Computed values

r²SCAN+rVV10//rev-vdW-DF2 predicts that the reaction AlI* + H* → Al* + HI* on Mo(321) (remark: this method puts whole depositions too far uphill) has a reaction energy E_rxn, non-interacting separate adsorbates of 2.36 eV.

RPBE//rev-vdW-DF2 gives the elementary step *Al(CH3)3Cl + *RuCl3 → *Al(CH3)2Cl + *Ru(CH3)Cl3 on the Ru(0001) surface (remark: this method puts whole depositions too far uphill; a bond is so stretched that an adsorbate may be little more than its pieces) a reaction energy E_rxn, non-interacting separate adsorbates of 0.11 eV.